Simulation summary

| Crystal | Symmetry | System | Method | Remark | Result |
|---|---|---|---|---|---|
| aqueous conversion of [TiO(C4H2O4)(H2O)3] (distorted octahedral, singlet, ligand bound by 2 carboxyl O) to [TiO(C4H3O4)(OH)(H2O)3] (octahedral, singlet, ligand bound by 1 carboxyl O, protonated at carboxyl O) | - | balanced by liquid water; ligand, in any protonation state: maleate | LC-ωPBE-D3(BJ)/SMD//B3LYP-D4 with no outer waters | not checked against measurements | ΔG° at 25 °C 17.9 kJ/mol |
| H atom adsorbed on Rh(111) at a Cl precoverage of 6.0 nm⁻² | - | 1.01 nm² cell | r²SCAN+rVV10//rev-vdW-DF2 | the same calculation in rev-vdW-DF2 missed its lab check on clean surfaces; the slab's lower magnetic state isn't used | formation energy referenced to gas-phase H2 -0.45 eV; E_ads − E_ads(clean surface), positive if weaker 0.19 eV |
| γ-TiAl | P4/mmm | (001) top surface, current in that plane and perpendicular to [100], single crystal with fully diffuse surfaces | r²SCAN + a Boltzmann size-effect model | not checked against measurements; its bulk resistivity comes from a calculation that missed its lab check | square-wire resistivity at 295 K and 5 nm linewidth 27.0 uOhm cm; square-wire resistivity at 295 K and 10 nm linewidth 20.6 uOhm cm; square-wire resistivity at 295 K and 20 nm linewidth 17.3 uOhm cm |
| intermediate of the gas-phase ligand exchange Ta((CH3)3CN)(N(CH3)2)3 + AlH3 → TaH((CH3)3CN)(N(CH3)2)2 + AlH2(N(CH3)2) | - | singlet, with both the old and the new bonds | ωB97X-D3(BJ) | - | d(Ta–N) for the bond broken by the reaction 2.18 Å; tantalum-nitrogen bond order from Mayer analysis for the bond that the reaction breaks 0.59; d(Al–H) for the bond broken by the reaction 1.65 Å; aluminum-hydrogen bond order from Mayer analysis for the bond that the reaction breaks 0.62; tantalum–hydrogen distance for the bond that the reaction forms 2.18 Å; Ta–H Mayer BO (bond made in the reaction) 0.27 |
| two-atom system of uncharged B and Ni in free space | - | lowest electronic state found, relative to the separate atoms | scalar-relativistic Hartree-Fock | not checked against measurements | two-body interaction energy at 1.4 Å separation 4.010 eV |
| gaseous Ga(O2CH)2 | - | name: bis(formato)gallium | r²SCAN-D4//ωB97X-D3(BJ) | not checked against measurements | vertical IP 8.63 eV; adiabatic ionisation energy 7.24 eV; vertical electron affinity 1.46 eV; adiabatic electron affinity EA_ad (anion undergoes rearrangement) 2.48 eV; E(neutral) − E(anion) at the rearranged anion geometry 3.47 eV |
| clean (0001)-oriented α-Al2O3 surface | - | surface Al atom (bonded to 3 O, and to O of the adsorbate; 0.4 Å above the adsorbate-free surface's top heavy atom) beside reacted CF3COOH (split into C2F3O2 (on Al) and H (on O)), coverage 0.73 per nm² | r²SCAN ΔSCF on r²SCAN+rVV10 geometries | its lab check passed, but had no case like this; its calibration, in a metal, may not carry over; other products may be lower | Al 2p3/2 XPS peak position on a binding-energy scale zeroed at the adsorbate-free surface's vacuum level and calibrated with one measured line 78.52 eV |
| aqueous-phase silicon–oxygen bond scission by HF2⁻ in silicon oxynitride modeled as the Si(NH2)3-OSiH3 cluster | - | 3 further explicit waters, etchant at 1 mol/L, associative path | r²SCAN-D4/SMD//B3LYP-D4 | this method missed its lab check | Gibbs energy change ΔG for forming the prereaction complex from the separated reactants at 25 °C 13.6 kJ/mol; Gibbs free energy change at 25 °C from the separated reactants to transition state 1 (Si-F bond-forming step) 25.0 kJ/mol; relative free energy ΔG of the adduct IM1 at 25 °C (separated reactants taken as zero) -38.5 kJ/mol; ΔG(TS2, 2 H transfers) vs. separated reactants at 25 °C 20.8 kJ/mol; Gibbs free energy of the second intermediate (adduct) relative to the separated reactants at 25 °C 23.0 kJ/mol; free energy of the third transition state (Si-O bond breaking with hydrogen transfer) with respect to the isolated reactants at 25 °C 43.0 kJ/mol |
| InGaZnO4 quenched into the amorphous state at 270 K ps⁻¹ | - | O atom (bonded to 2 In and 2 Zn; 2.97 Å from the defect) at an O vacancy holding one H (charge +1; as H on metal; the missing O was bonded to 1 In and 2 Zn; nearest metals Zn at 1.8 Å, In at 2.2 Å, Zn at 2.3 Å, In at 2.8 Å and Ga at 3.1 Å) | LAK on r²SCAN geometries | such values missed their lab check; a learned potential made the glass; includes a lasting rearrangement of the glass | C_Q(¹⁷O) 1.84 MHz |
| surface-hydroxylated m-HfO2(-111) (2.3 OH_t and 2.3 OH_br per nm²) | - | Hf atom (in C4H12HfN2; bonded to 2 N, and to 4 O of the surface) of the adsorbed product of the step O-H* + O-Hf(NMe2)3* → (O)2Hf(NMe2)2* + HNMe2 (earlier: Hf(NMe2)4 binds at O-H and loses NMe2 as HNMe2), coverage 0.76 per nm² | r²SCAN ΔSCF on r²SCAN+rVV10 geometries | its lab check passed, but had no case like this; the product may have lower forms; less sure for a transition metal in a compound | Hf 4f7/2 BE shift from the substrate signal -0.99 eV; Hf 4f7/2 initial-state shift vs. the substrate line -1.09 eV; core-hole screening contribution to the Hf 4f7/2 BE shift relative to the substrate signal 0.10 eV |
| H-terminated Si(111) (one H per surface Si atom) | - | etch step (*Si)SiH3 + HF(g) + H2O(g) → *SiH + H2O(g) + SiH3F(g) (HF breaking the last Si-Si back bond, with H2O as the proton's relay), 1.15 nm² cell | rev-vdW-DF2//r²SCAN+rVV10 | not checked against measurements | simultaneous adsorption energy of both reactant molecules (below zero when bound) -0.66 eV; energy of the separated products relative to the separated reactants -0.83 eV; ΔE_rxn from isolated reactants to adsorbed products (before desorption) -1.23 eV; desorption energy E_des of both gas-phase products 0.39 eV |
| metal-ferroelectric-metal stack of (001)-oriented Pca2_1 HfO2 and Co-terminated CoSi2(001) at zero bias | - | 8 cation planes thick, fluorite-type CoSi2 strained to fit the film, abrupt single-domain model, polarization counted from cubic fluorite | RPBE on r²SCAN+rVV10 geometries | the same calculation in HSE06 missed its lab check; the electrode is strained by up to 5.6% | Schottky barrier for electrons ΦBn (P away from the contact) 1.83 eV; Schottky barrier for electrons ΦBn (P toward the contact) 2.98 eV; φBp at the interface where P points from the electrode into the film 2.81 eV; EF − EV at the interface that the polarisation points towards 1.66 eV |
| *SiFI2 → *SiI2 + *F on CoSi2(111) (Si-terminated) | - | - | rev-vdW-DF2 | this method missed its lab check | Ea from the adsorbed reactant 0.50 eV |
| gas-phase EI fragmentation pathway InCl2(OH2) + e⁻ → InCl(OH2) + Cl⁺ + 2e⁻ | - | - | B2GP-PLYP-D3(BJ)//ωB97X-D3(BJ) | not checked against measurements | thermodynamic threshold (T = 0 K) 14.87 eV |
| perovskite (CaTiO3)_8 containing 1 substitutional Mg at Ca positions | - | stress-free, space group Pm, pseudocubic axes a ≤ b ≤ c, single domain at 0 K and fixed strain | r²SCAN+rVV10 with PBEsol's Born charges and ε∞ | this method missed its lab check; the cell is polar, so this may be a frozen ferroelectric's response; r2SCAN+rVV10 overestimates undoped CaTiO3's permittivity | average static permittivity ⟨εs⟩ 154; total (electronic + ionic) dielectric constant along a 177; static εr along b 209; static relative permittivity along the c axis 75.9 |
| wurtzite GaN | P63mc | As on N's site next to a vacancy of N, charge +1, atom: N with 4 Ga at 1.90 to 2.00 Å, 3.2 Å from the defect | r²SCAN | - | QTAIM atomic charge of N in the ground state -1.59 e; change in N Bader charge relative to the perfect crystal 0.02 e |
| gaseous IrMeCl2 | - | name: dichloro(methyl)iridium | ωB97X-D3(BJ) | - | zero-point vibrational energy 1.062 eV; minimum harmonic frequency ω_min 93 1/cm; largest harmonic wavenumber 3185 1/cm |
| monoclinic HfO2(010) between Mo(110) electrodes with 5.6 more O per nm² | - | model's 14 O atoms bonded to two Hf and two Mo in the monoclinic HfO2(010) in a stack | PBEsol on r²SCAN geometries | atoms' shifts narrowly missed their lab check; one small model of the interface; the shift's zero is unsure by a few tenths of an eV | average initial-state O 1s core-level shift relative to the mean binding energy 3–5.5 Å from the metal in monoclinic HfO2(010) 0.30 eV; lowest value of the initial-state contribution to the O 1s binding energy shift, measured from the mean line in monoclinic HfO2(010) at a distance of 3 to 5.5 Å from the metal 0.10 eV; O 1s initial-state CLS, maximum (ref. mean line in m-HfO2(010), 3–5.5 Å from metal) 0.51 eV |
| amorphous In-Ga-Zn-O (In:Ga:Zn = 2:1:1) | - | O atom (bonded to 3 In and 1 Ga; 3.65 Å from the defect) at an O vacancy holding two H (charge 0; as two H on metals; the missing O was bonded to 3 In and 1 Zn; nearest metals In at 2.0 Å, In at 2.2 Å, In at 2.3 Å, Zn at 3.1 Å and Ga at 3.6 Å) | r²SCAN | such values missed their lab check; a learned potential made the glass | C_Q(¹⁷O) -1.15 MHz; EFG asymmetry parameter η 0.47 |
| SiGe (space group F-43m) doped with 2.2×10²⁰ cm⁻³ Sn occupying 0.926% of the Si sublattice | - | ordered alloy, periodic array of neutral dopants, at the undoped r2SCAN lattice, no spin-orbit coupling | TASK on r²SCAN geometries | not checked against measurements | Ec(L) − E_CBM in the undoped host 0.541 eV; change in L-valley energy upon doping, measured from the conduction band edge -0.006 eV |
| Sc(CH3CH(CH2)CH3)I2 adsorbed on Al/Sc-terminated Al3Sc(111) | - | - | RPBE//rev-vdW-DF2 | the same calculation in rev-vdW-DF2 missed its lab check | E_f (vs. Sc(s), CH4(g), HI(g), H2(g)) -1.13 eV |
| wurtzite AlN | - | (0001) film at +3% biaxial strain | r²SCAN | the same calculation in r2SCAN+rVV10 missed its lab check | thickness coupling coefficient kt² 14.6 % |
| *Ta(CH3)2 → *Ta(CH2)(CH3) + *H on Al3Ta(110) (Al-terminated) | - | - | optB88-vdW//rev-vdW-DF2 | this method puts whole depositions too far uphill | energy of reaction with all species adsorbed separately 0.34 eV |
| gas-phase dissociation SiH2(NiPr2)⁺ → SiH2 + NiPr2⁺ (rearranged) | - | - | ωB97M-V//ωB97X-D3(BJ) | not checked against measurements | dissociation energy at 0 K 1.98 eV |
| Cl/GaAs(110) with 17.7 Cl atoms nm⁻² adsorbed on the originally clean surface | - | 1.35 nm² cell | r²SCAN+rVV10 | a rebuilt layer, which a real surface needn't reach | ⟨q_Bader⟩ before modification, surface As sites taking up 1 added Cl -0.63 e; average Bader charge on surface As atoms with 1 added Cl, after surface modification 0.44 e; initial mean bond distance to back-bonded Ga neighbours, intact bonds, for surface As that takes up 1 added Cl 2.417 Å; post-modification average As–Ga back-bond distance (unbroken bonds) at surface As sites with 1 added Cl 2.473 Å |
| the reaction Ti(N(CH3)2)* → Ti* + N(CH3)2* on Si-terminated C49-TiSi2(021) (axes a < c < b) | - | - | harmonic transition-state theory on RPBE//rev-vdW-DF2 | - | log10(k1/s⁻¹), forward step, T = 200 °C -6.7; log10(k1/s⁻¹), forward step, T = 300 °C -3.6; log10(k1/s⁻¹), forward step, T = 400 °C -1.3; common logarithm of the rate constant of the back reaction in s⁻¹ per site, at 300 °C and unit coverages 4.7 |
| gaseous ZnEt(NEtMe) | - | name: ethyl(ethylmethylamido)zinc | PBE0-D3(BJ)//ωB97X-D3(BJ) | not checked against measurements; the ion is at best metastable | EA_ad -0.27 eV; VDE (anion) 0.44 eV |
| Si-rich a-SiN:H with 13 at.% H (Si52N56H16 model) | - | reaction Si-H + H2O → Si-OH + H2 of one molecule with one Si-H bond, at the bond with the lowest transition state found | PBE0-D3(BJ) on r²SCAN+rVV10 geometries | barely checked against measurements; the glass is a bond-switching model; probably about 0.2 eV too low, to judge by coupled cluster on molecules | reaction barrier measured from the molecule's most stable state beside the bond 0.72 eV |
| the gas-phase dissociative electron attachment e⁻ + ZnEt(OSiMe3) → Zn(OSiMe3)⁻ + C2H5 | - | - | ωB97M-V//ωB97X-D3(BJ) | not checked against measurements | thermodynamic threshold (T = 0 K) 1.05 eV |
| gas-phase dissociative ionization e⁻ + MoCp(allyl)(CO)2 → MoCp(CO)2 + allyl⁺ + 2 e⁻ | - | - | B2GP-PLYP-D3(BJ)//ωB97X-D3(BJ) | not checked against measurements | thermodynamic threshold (T = 0 K) 11.67 eV |
| O vacancy with added 2 H near the interface of orthorhombic Hf0.5Zr0.5O2(100) on amorphous SiO2 | - | 0.7 Å into the orthorhombic Hf0.5Zr0.5O2 from interface 1 | HISS | one site in one model; the passivant doesn't stay bonded at the defect; its depth differs with its charge; not checked against measurements | passivation reaction energy (negative if exothermic) exchanging atoms with H2 molecules (Fermi level at mid-gap of orthorhombic Hf0.5Zr0.5O2) -0.79 eV |
| gas-phase reaction GeH3(NEtMe) → GeH3(NHMe) + C2H4 | - | - | r²SCAN-D4//PBE0-D3(BJ) | not checked against measurements | ΔH^‡(298 K), single step 254.6 kJ/mol |